Computed values

When AgCuS (Cmcm) is calculated with DFT (PBE), the mass density is 5.87 g/cm^3, the energy relative to the most stable decomposition products is 21 meV/atom and the atomization energy per atom is 3.15 eV atom⁻¹. Measurements on it find a density of 6.26 g/cm³ (stromeyerite, calculated from X-ray cell). When MgZnTeSe (R3m) is calculated with r2SCAN+rVV10, the mass density is 4.51 g/cm^3, the energy relative to the most stable decomposition products is 38 meV/atom and the atomization energy per atom is 3.14 eV atom⁻¹. When TbAgO2 (R-3m, rhombohedral) is calculated with r2SCAN meta-GGA, the mass density is 7.41 g/cm^3 and the energy relative to the most stable decomposition products is 1 meV/atom. We ran r2SCAN+U on V3O7 (P2_1/m, monoclinic) and found that its mass density is 3.14 g/cm^3 and its D(EF) is 0.171 per eV per atom. In the lab, V3O7 (C2/c) shows a density of 3.58 g/cm³. When alpha-PbO2-type MnF2 is calculated with r2SCAN+U, the mass density is 3.99 g/cm^3 and the energy relative to the most stable decomposition products is -225 meV/atom. In experiments on MnF2 (Pbcn), the density is 3.99 g/cm³ (orthorhombic high-pressure phase (II), X-ray density, X-ray diffraction). We ran r2SCAN+D4 on ClO2 (Pbca, orthorhombic) and found that its mass density is 2.39 g/cm^3 and its energy relative to the most stable decomposition products is 200 meV/atom. We ran r2SCAN meta-GGA on half-Heusler LiBeBi and found that its mass density is 6.28 g/cm^3 and its atomization energy per atom is 2.60 eV atom⁻¹. We ran r2SCAN meta-GGA on Ni3Fe2Te2O12 (R3) and found that its mass density is 6.16 g/cm^3 and its atomization energy per atom is 4.51 eV atom⁻¹.